{"compound": "amorphous Ta2O5 with 4.7×10¹⁴ OH/cm²", "system": "reaction O-H* + Ru(tmm)(CO)3 → O-Ru(CO)3(tmm·H)* (Ru(tmm)(CO)3 = tricarbonyl(trimethylenemethane)ruthenium) at a full inhibitor layer of acetic acid (bound by AcOH + OH* → C2H3O2* + H2O; 3.9 per nm²), less one molecule per cell,, surface cell area 1.27 nm², p = 10 Pa", "method": "transition-state theory on ωB97M-V//r²SCAN+rVV10", "remark": "not checked against measurements; one patch of a glass that a learned potential made; the slab has a lower form; with estimated vibrations", "Arrhenius activation energy of the reaction from the adsorbed state (250 °C) [eV]": 1.07, "log10 of the rate constant of the reaction from the adsorbed state in s⁻¹ (250 °C)": 2.3, "log10 of the reverse rate constant in s⁻¹ (250 °C)": 5.9, "log10 of the forward rate per site in s⁻¹, ignoring the reverse reaction (250 °C)": -0.5}
{"compound": "neutral Be atom interacting with a neutral As atom in vacuum", "system": "lowest-energy state found, separate α and β spatial orbitals", "method": "scalar-relativistic r²SCAN", "net number of unpaired spins (1.4 Å apart)": 1, "net number of unpaired spins (1.5 Å apart)": 1, "net number of unpaired spins (1.6 Å apart)": 1, "net number of unpaired spins (1.8 Å apart)": 1, "net number of unpaired spins (2 Å apart)": 3}
{"compound": "near-interfacial oxygen vacancy in the HfO2/Si(001) system", "system": "6.6 Å into the amorphous HfO2 from interface 2, the lower (001) face of Si against HfO2, at a site bonded to 3 Hf, Fermi level at the VBM of Si, against O2 molecules", "method": "HISS", "remark": "one site in one model; a lower structure may be missing; not checked against measurements", "formation energy (charge +2) [eV]": 3.70}
{"compound": "the gas-phase reaction IrCp(CO)(PEt3) → IrCp(CO) + PEt3", "method": "ωB97M(2)//PBE0-D3(BJ)", "remark": "not checked against measurements; a ground state's spin is unsure", "bond dissociation enthalpy at 298 K [kJ/mol]": 335.4}
{"compound": "amorphous SiO2 with one OH group to six Si (modelled as Si36O75H6)", "system": "reaction Si-O + NH3 → Si-NH2 + H-O of one molecule with one Si-O bond, at one 1.61 Å bond picked as typical, with the attacked Si bonded to 4 O, and the leaving O to 2 Si at an angle of 134° to the bond, with the molecule beside it, before it reacts", "method": "r²SCAN+rVV10", "remark": "the glass is a bond-switching model", "Bader charge of the attacked Si [e]": 3.27, "Bader charge of the leaving O [e]": -1.63, "Bader charge of the molecule's N [e]": -1.21, "Bader charge of the transferred H [e]": 0.39}
{"compound": "a shorted capacitor of polar (Pca21) Hf0.5Zr0.5O2 (111) between Ru(0001) electrodes", "system": "6 cation planes thick, ordered alloy, hcp Ru strained to fit the film, abrupt single-domain model, polarization counted from cubic fluorite, with 1/2 H added for each outermost cation at its top interface, polarized away from the top interface", "method": "LDA on r²SCAN+rVV10 geometries", "remark": "not checked against measurements", "out-of-plane electric field in the film (negative if it opposes the polarization) [MV/cm]": 1.0}
{"compound": "tetragonal (P42/nmc) ZrO2 with Al on 3.12% of the cation sites and Ta on 3.12% of the cation sites", "system": "stress-free, one quasi-random Zr30AlTaO64 cell", "method": "r²SCAN+rVV10", "remark": "not checked against measurements", "shortest edge of the pseudocubic cell [Å]": 5.070, "middle edge of the pseudocubic cell [Å]": 5.071, "longest edge of the pseudocubic cell [Å]": 5.206}
{"compound": "a-HfO2 with OH coverage of 6.7 nm⁻²", "system": "Cl atom (in Cl3Hf; bonded to Hf, and to Hf of the surface) of the adsorbed product of the step O-H* + HfCl4 → O-HfCl3* + HCl, at a coverage of 0.84/nm²", "method": "r²SCAN ΔSCF on r²SCAN+rVV10 geometries", "remark": "its lab check passed, but had no case like this; one small patch, and a learned potential made the glass; the product may have lower forms", "core-level Cl 2p3/2 binding energy (from the vacuum level of the adsorbate-free surface, calibrated to one measured line) [eV]": 203.26}
{"compound": "tetragonal rutile SnO2", "system": "palladium at an interstitial site (Pd_i)", "method": "HSE", "distance from the Pd atom to its nearest neighbour, O (charge +4) [Å]": 1.93, "distance from the Pd atom to its nearest neighbour, O (charge +3) [Å]": 1.93, "distance from the Pd atom to its nearest neighbour, O (charge +2) [Å]": 1.94, "distance from the Pd atom to its nearest neighbour, O (charge +1) [Å]": 2.04}
{"compound": "Si(100)-p(2×2) (clean, buckled dimers)", "system": "C atom (bonded to 3 H and C; one of 2 alike) of intact adsorbed iPrOH, at a coverage of 0.85/nm²", "method": "r²SCAN on r²SCAN+rVV10 geometries", "Bader charge of C (ground state) [e]": -0.03, "Bader charge of C (with the core hole, counting its charge) [e]": -1.11, "adsorbate's gain of Bader electrons with the core hole (which overstates the charge transfer)": 0.15, "range of the initial-state C 1s shifts over the like atoms (highest less lowest) [eV]": 0.11}
{"compound": "the aqueous reaction H2O2 + SiH(GeH3)2(SiH3) → H2O + Si(OH)(GeH3)2(SiH3)", "system": "undissociated molecules at 1 mol/L in pure water, no explicit solvent", "method": "ωB97M-V/C-PCM//B3LYP-D4", "remark": "checked against only a few measurements", "Gibbs energy of reaction at 25 °C [kJ/mol]": -392.8}
{"compound": "low-density a-InGaZnO4 (ρ = 5.24 g/cm³)", "system": "O atom (bonded to 1 In, 1 Ga and 1 Zn; 3.07 Å from the defect) at an O vacancy (charge 0; the missing O was bonded to 2 Ga and 1 Zn; nearest metals Ga at 1.5 Å, Ga at 1.6 Å, Zn at 1.9 Å, Zn at 3.1 Å and Ga at 3.7 Å)", "method": "LAK on r²SCAN geometries", "remark": "such values missed their lab check; a learned potential made the glass", "quadrupole coupling C_Q of ¹⁷O [MHz]": 4.28}
{"compound": "Ge", "system": "yttrium on a lattice site (YGe), at the measured lattice, charge +1, atom: Ge with 3 Ge at 2.40 to 2.63 Å and 1 Y at 2.69 Å, 2.6 Å from the defect", "method": "HSE06 ΔSCF on r²SCAN geometries", "remark": "such values missed their lab check; one k-point can split like atoms by about 0.3 eV", "core-level Ge 2p binding-energy shift (relative to the perfect crystal) [eV]": -0.40}
{"compound": "hydroxylated α-Al2O3(0001), with 15.3 bridging OH per nm²", "system": "C atom (in C2H6AlO; bonded to 3 H and C) of the adsorbed product of the step O-AlEt2* + H2O → O-AlEt(OH)* + C2H6 (earlier: AlEt3 monomer binds at O-H and loses Et as C2H6), coverage 0.73 per nm²", "method": "r²SCAN+rVV10", "remark": "the product may have lower forms", "bond length C-H [Å]": 1.09, "bond length C-C [Å]": 1.54, "height above the adsorbate-free surface's top heavy atom [Å]": 3.2}
{"compound": "cubic Ag", "space_group": "Fm-3m", "system": "intrinsic stacking fault on (111), using a short periodic cell", "method": "r²SCAN", "remark": "this method missed its lab check on alloys", "fault energy [mJ/m²]": 15.8}
{"compound": "gaseous WI5⁻", "system": "triplet, anion of: tungsten pentaiodide", "method": "PBE0-D3(BJ)//ωB97X-D3(BJ)", "remark": "the singlet is spin-contaminated, so the true gap is probably about twice this", "electronic energy of the singlet relative to the triplet [eV]": 0.33}